| crystal | case | theory | remark | result |
|---|---|---|---|---|
| In/Nb-codoped ZrO2 in the antipolar Pbca phase, 12.5 cation% In and 12.5 cation% Nb | zero stress, one Zr24In4Nb4O64 special quasirandom structure (SQS) | r2SCAN+rVV10 | - | mean Bader net atomic charge on indium 2.03 e; mean Bader net atomic charge on zirconium 2.69 e; mean Bader net atomic charge on niobium 2.88 e; mean Bader net atomic charge on oxygen -1.31 e |
| amorphous InGaZnO4 | - | r2SCAN | a learned potential made the glass | mean q_Bader(In) 1.94 e; mean q_Bader(Ga) 1.94 e; mean q_Bader(Zn) 1.32 e; mean q_Bader(O) -1.30 e |